First-principles data

r²SCAN predicts that Sc2AgAu [P4/mmm] has an orbital-resolved DOS at EF for Sc 3d (eV⁻¹ per Sc atom) of 0.87, an orbital-resolved DOS at EF for Ag 4d (eV⁻¹ per Ag atom) of 0.080 and an orbital-resolved DOS at EF for Au 5d (eV⁻¹ per Au atom) of 0.078. r²SCAN gives V5CAs3 [P63/mcm] an orbital-resolved DOS at EF for V 3d (eV⁻¹ per V atom) of 0.98, an orbital-resolved DOS at EF for C 2p (eV⁻¹ per C atom) of 0.046, an orbital-resolved DOS at EF for As 4s (eV⁻¹ per As atom) of 0.005 and an orbital-resolved DOS at EF for As 4p (eV⁻¹ per As atom) of 0.051. r²SCAN gives Pt2TiAl [I4/mmm] an orbital-resolved DOS at EF for Pt 5d (eV⁻¹ per Pt atom) of 0.37, an orbital-resolved DOS at EF for Ti 3d (eV⁻¹ per Ti atom) of 1.48 and an orbital-resolved DOS at EF for Al 3p (eV⁻¹ per Al atom) of 0.41. r²SCAN gives PaPt6In [P4/mmm] an orbital-resolved DOS at EF for Pa 6d (eV⁻¹ per Pa atom) of 0.018, an orbital-resolved DOS at EF for Pa 5f (eV⁻¹ per Pa atom) of 0.10, an orbital-resolved DOS at EF for Pt 5d (eV⁻¹ per Pt atom) of 0.022, an orbital-resolved DOS at EF for In 5s (eV⁻¹ per In atom) of 0.007 and an orbital-resolved DOS at EF for In 5p (eV⁻¹ per In atom) of 0.098. r2SCAN+rVV10 predicts that La4Bi2PN2 [C2/m] has an orbital-resolved DOS at EF for La 5d (eV⁻¹ per La atom) of 0.073, an orbital-resolved DOS at EF for La 4f (eV⁻¹ per La atom) of 0.040, an orbital-resolved DOS at EF for Bi 6s (eV⁻¹ per Bi atom) of 0.006, an orbital-resolved DOS at EF for Bi 6p (eV⁻¹ per Bi atom) of 0.69, an orbital-resolved DOS at EF for P 3p (eV⁻¹ per P atom) of 0.24 and an orbital-resolved DOS at EF for N 2p (eV⁻¹ per N atom) of 0.10. r²SCAN gives ordered In0.1875Ga0.75Al0.0625 [P4/mmm] an orbital-resolved DOS at EF for In 5s (eV⁻¹ per In atom) of 0.096, an orbital-resolved DOS at EF for In 5p (eV⁻¹ per In atom) of 0.28, an orbital-resolved DOS at EF for Ga 4s (eV⁻¹ per Ga atom) of 0.11, an orbital-resolved DOS at EF for Ga 4p (eV⁻¹ per Ga atom) of 0.28 and an orbital-resolved DOS at EF for Al 3p (eV⁻¹ per Al atom) of 0.17. r²SCAN gives Ba3Ag4Zn2 [C2/m] an orbital-resolved DOS at EF for Ba 5d (eV⁻¹ per Ba atom) of 1.03, an orbital-resolved DOS at EF for Ag 4d (eV⁻¹ per Ag atom) of 0.032 and an orbital-resolved DOS at EF for Zn 3d (eV⁻¹ per Zn atom) of 0.005. r²SCAN predicts that LaRhPN [P4/nmm] has an orbital-resolved DOS at EF for La 5d (eV⁻¹ per La atom) of 0.46, an orbital-resolved DOS at EF for La 4f (eV⁻¹ per La atom) of 0.10, an orbital-resolved DOS at EF for Rh 4d (eV⁻¹ per Rh atom) of 0.79, an orbital-resolved DOS at EF for P 3p (eV⁻¹ per P atom) of 0.19 and an orbital-resolved DOS at EF for N 2p (eV⁻¹ per N atom) of 0.068. r²SCAN predicts that Dy3S4 [I-43d] has an orbital-resolved DOS at EF for Dy 5d (eV⁻¹ per Dy atom) of 1.11 and an orbital-resolved DOS at EF for S 3p (eV⁻¹ per S atom) of 0.10. r²SCAN predicts that ScHf2Pt2 [P4/mbm] has an orbital-resolved DOS at EF for Sc 3d (eV⁻¹ per Sc atom) of 1.24, an orbital-resolved DOS at EF for Hf 5d (eV⁻¹ per Hf atom) of 0.77 and an orbital-resolved DOS at EF for Pt 5d (eV⁻¹ per Pt atom) of 0.17. r²SCAN predicts that Sr2Pd4ZnAs3 [P-4m2] has an orbital-resolved DOS at EF for Sr 4d (eV⁻¹ per Sr atom) of 0.38, an orbital-resolved DOS at EF for Pd 4d (eV⁻¹ per Pd atom) of 0.39, an orbital-resolved DOS at EF for Zn 3d (eV⁻¹ per Zn atom) of 0.007, an orbital-resolved DOS at EF for As 4s (eV⁻¹ per As atom) of 0.049 and an orbital-resolved DOS at EF for As 4p (eV⁻¹ per As atom) of 0.57. r²SCAN gives V6Ge2P [P-62m] an orbital-resolved DOS at EF for V 3d (eV⁻¹ per V atom) of 0.95, an orbital-resolved DOS at EF for Ge 4s (eV⁻¹ per Ge atom) of 0.008, an orbital-resolved DOS at EF for Ge 4p (eV⁻¹ per Ge atom) of 0.15 and an orbital-resolved DOS at EF for P 3p (eV⁻¹ per P atom) of 0.053. r²SCAN predicts that Y4SiSe3 [Cmmm] has an orbital-resolved DOS at EF for Y 4d (eV⁻¹ per Y atom) of 0.57, an orbital-resolved DOS at EF for Si 3p (eV⁻¹ per Si atom) of 0.10 and an orbital-resolved DOS at EF for Se 4p (eV⁻¹ per Se atom) of 0.070. r²SCAN gives Mg2PdAu5 [Pbam] an orbital-resolved DOS at EF for Pd 4d (eV⁻¹ per Pd atom) of 0.28 and an orbital-resolved DOS at EF for Au 5d (eV⁻¹ per Au atom) of 0.11. r²SCAN gives V4P3 [C2/m] an orbital-resolved DOS at EF for V 3d (eV⁻¹ per V atom) of 0.82 and an orbital-resolved DOS at EF for P 3p (eV⁻¹ per P atom) of 0.080. r²SCAN predicts that BaNiGa [P213] has an orbital-resolved DOS at EF for Ba 5d (eV⁻¹ per Ba atom) of 0.56, an orbital-resolved DOS at EF for Ni 3d (eV⁻¹ per Ni atom) of 0.55, an orbital-resolved DOS at EF for Ga 4s (eV⁻¹ per Ga atom) of 0.053 and an orbital-resolved DOS at EF for Ga 4p (eV⁻¹ per Ga atom) of 0.76.